{"formula": "the gas-phase dissociative ionization e⁻ + SnCp → Sn⁺ + Cp + 2 e⁻", "xc": "CCSD(T)//ωB97X-D3(BJ)", "remark": "not checked against measurements", "0 K thermochemical threshold energy [eV]": 9.52}
{"formula": "dissociative ionization channel Mg(allyl)(g) + e⁻ → Mg⁺(g) + allyl(g) + 2 e⁻", "xc": "B2GP-PLYP-D3(BJ)//ωB97X-D3(BJ)", "remark": "not checked against measurements", "0 K thermochemical threshold energy [eV]": 8.13}
{"formula": "gas-phase ion-pair formation e⁻ + AlMe3(thf) → AlMe2(thf)⁺ + CH3⁻ + e⁻", "case": "thf: tetrahydrofuran", "xc": "PBE0-D3(BJ)//ωB97X-D3(BJ)", "remark": "not checked against measurements", "0 K thermochemical threshold energy [eV]": 8.13}
{"formula": "gas-phase dissociative electron attachment e⁻ + AlH3(NCMe) → AlH3⁻ + MeCN", "case": "NCMe: acetonitrile", "xc": "ωB97M-V//ωB97X-D3(BJ)", "remark": "not checked against measurements", "0 K thermochemical threshold energy [eV]": 0.60}
{"formula": "dipolar dissociation (DD) channel e⁻ + MgF(OH) → [OH]⁻ + [MgF]⁺ + e⁻ (gas phase)", "xc": "ωB97M-V//ωB97X-D3(BJ)", "remark": "not checked against measurements", "0 K thermochemical threshold energy [eV]": 10.71}
{"formula": "gas-phase ion-pair formation e⁻ + Al(CH2tBu)Cl2 → AlCl2⁻ + CH2tBu⁺ (rearranged) + e⁻", "xc": "ωB97M-V//ωB97X-D3(BJ)", "remark": "not checked against measurements", "0 K thermochemical threshold energy [eV]": 7.48}
{"formula": "dissociative electron attachment to gas-phase ICl3 yielding Cl⁻ and ICl2", "xc": "B2GP-PLYP-D3(BJ)//ωB97X-D3(BJ)", "remark": "not checked against measurements", "0 K thermochemical threshold energy [eV]": -1.98}
{"formula": "gas-phase dissociative electron attachment e⁻ + Cr(acac)3 → Cr(acac)2 + acac⁻", "case": "acac: acetylacetonato", "xc": "r2SCAN-D4//ωB97X-D3(BJ)", "remark": "not checked against measurements", "0 K thermochemical threshold energy [eV]": 0.90}
{"formula": "the gas-phase dissociative electron attachment e⁻ + Ga(EtCp)Me2 → Ga(EtCp)Me⁻ (rearranged) + CH3", "xc": "r2SCAN-D4//ωB97X-D3(BJ)", "remark": "not checked against measurements", "0 K thermochemical threshold energy [eV]": 1.39}
{"formula": "the gas-phase dissociative ionization e⁻ + GeH2(PH3) → GeH(PH3) + H⁺ + 2 e⁻", "xc": "CCSD(T)//ωB97X-D3(BJ)", "remark": "not checked against measurements", "0 K thermochemical threshold energy [eV]": 16.55}
{"formula": "dissociative electron attachment to gas-phase IrClBr2 yielding Cl⁻ and IrBr2", "xc": "B2GP-PLYP-D3(BJ)//ωB97X-D3(BJ)", "remark": "not checked against measurements", "0 K thermochemical threshold energy [eV]": -0.89}
{"formula": "gas-phase dissociative electron attachment e⁻ + GeMe2F2 → GeMeF2 + CH3⁻", "xc": "CCSD(T)//ωB97X-D3(BJ)", "remark": "not checked against measurements", "0 K thermochemical threshold energy [eV]": 3.53}
{"formula": "H atom elimination from SnH(OH)3 upon gas-phase electron capture to leave the Sn(OH)3⁻ anion", "xc": "ωB97M-V//ωB97X-D3(BJ)", "remark": "not checked against measurements", "0 K thermochemical threshold energy [eV]": 0.04}
{"formula": "Br atom elimination from GeOBr upon gas-phase electron capture to leave the GeO⁻ anion", "xc": "B2GP-PLYP-D3(BJ)//ωB97X-D3(BJ)", "remark": "not checked against measurements", "0 K thermochemical threshold energy [eV]": 0.47}
{"formula": "dissociative electron attachment to gas-phase PH2(SH) yielding H⁻ and PH(SH)", "xc": "ωB97M-V//ωB97X-D3(BJ)", "remark": "not checked against measurements", "0 K thermochemical threshold energy [eV]": 2.44}
{"formula": "Br atom elimination from NbBr3 upon gas-phase electron capture to leave the NbBr2⁻ anion", "xc": "r2SCAN-D4//ωB97X-D3(BJ)", "remark": "not checked against measurements; a ground state's spin is unsure", "0 K thermochemical threshold energy [eV]": 2.12}
{"formula": "the gas-phase dissociative ionization e⁻ + HfEt(NMe2)2 → Hf(NMe2)2⁺ + C2H5 + 2 e⁻", "xc": "r2SCAN-D4//ωB97X-D3(BJ)", "remark": "not checked against measurements", "0 K thermochemical threshold energy [eV]": 8.35}
{"formula": "gas-phase dissociative ionization e⁻ + ZrCpH2 → ZrH2⁺ + Cp + 2 e⁻", "xc": "r2SCAN-D4//ωB97X-D3(BJ)", "remark": "not checked against measurements", "0 K thermochemical threshold energy [eV]": 11.61}
{"formula": "neutral Cl loss channel in DEA to gaseous GeCl2(OH2) leaving GeCl(OH2)⁻ as a loosely bound complex", "xc": "B2GP-PLYP-D3(BJ)//ωB97X-D3(BJ)", "remark": "not checked against measurements", "0 K thermochemical threshold energy [eV]": 2.90}
{"formula": "electron-impact ion-pair formation from gas-phase Mo(SiH3)F5 giving rearranged Mo(SiH3)F4⁺ and F⁻", "xc": "PBE0-D3(BJ)//ωB97X-D3(BJ)", "remark": "not checked against measurements", "0 K thermochemical threshold energy [eV]": 7.75}
{"formula": "gas-phase dissociative ionization e⁻ + In(CH2tBu)Cl2 → In(CH2tBu)Cl + Cl⁺ + 2 e⁻", "xc": "ωB97M-V//ωB97X-D3(BJ)", "remark": "not checked against measurements", "0 K thermochemical threshold energy [eV]": 16.98}
{"formula": "gas-phase dissociative ionization e⁻ + InMe(OSiH3) → In(OSiH3)⁺ + CH3 + 2 e⁻", "xc": "PBE0-D3(BJ)//ωB97X-D3(BJ)", "remark": "not checked against measurements", "0 K thermochemical threshold energy [eV]": 9.70}
{"formula": "electron-impact fragmentation of MnCl(CO) gas into the anion MnCl⁻ and the cation CO⁺", "xc": "PBE0-D3(BJ)//ωB97X-D3(BJ)", "remark": "not checked against measurements", "0 K thermochemical threshold energy [eV]": 13.51}
{"formula": "the gas-phase dissociative electron attachment e⁻ + HfH4 → HfH3⁻ + H", "xc": "r2SCAN-D4//ωB97X-D3(BJ)", "remark": "not checked against measurements; a ground state's spin is unsure", "0 K thermochemical threshold energy [eV]": 2.66}
{"formula": "gas-phase dissociative ionization e⁻ + BMe2(SiCl3) → BMe(SiCl3) + CH3⁺ + 2 e⁻", "xc": "PBE0-D3(BJ)//ωB97X-D3(BJ)", "remark": "not checked against measurements", "0 K thermochemical threshold energy [eV]": 14.25}
{"formula": "gas-phase dissociative ionization e⁻ + Se(NMe2)(OH) → Se(NMe2) + OH⁺ + 2 e⁻", "xc": "CCSD(T)//ωB97X-D3(BJ)", "remark": "not checked against measurements", "0 K thermochemical threshold energy [eV]": 15.57}
{"formula": "EI fragmentation BH(PH3) + e⁻ → [PH3]⁺ + BH + 2e⁻ (gas phase)", "xc": "r2SCAN-D4//ωB97X-D3(BJ)", "remark": "not checked against measurements", "0 K thermochemical threshold energy [eV]": 11.28}
{"formula": "the gas-phase dissociative ionization e⁻ + AsCl2(NEt2) → AsCl(NEt2)⁺ + Cl + 2 e⁻", "xc": "PBE0-D3(BJ)//ωB97X-D3(BJ)", "remark": "not checked against measurements", "0 K thermochemical threshold energy [eV]": 9.95}
{"formula": "gas-phase electron-impact dissociative ionization e + ReO2F3 → ReO2F2⁺ + F + 2e", "xc": "ωB97M-V//ωB97X-D3(BJ)", "remark": "not checked against measurements", "0 K thermochemical threshold energy [eV]": 13.45}
{"formula": "gas-phase dissociative ionization e⁻ + Cu(acac)(NH3) → Cu(acac)⁺ + NH3 + 2 e⁻", "case": "acac: acetylacetonato", "xc": "PBE0-D3(BJ)//ωB97X-D3(BJ)", "remark": "not checked against measurements; the double hybrid and the other functionals disagree", "0 K thermochemical threshold energy [eV]": 8.67}
{"formula": "the gas-phase dissociative electron attachment e⁻ + HfCp(NMe2) → Hf(NMe2) + Cp⁻", "xc": "PBE0-D3(BJ)//ωB97X-D3(BJ)", "remark": "not checked against measurements", "0 K thermochemical threshold energy [eV]": 2.43}
{"formula": "dissociative ionization of gaseous LaCl3(C2H4) into LaCl2(C2H4) + Cl⁺ + 2 e⁻ by electron impact", "xc": "PBE0-D3(BJ)//ωB97X-D3(BJ)", "remark": "not checked against measurements", "0 K thermochemical threshold energy [eV]": 17.56}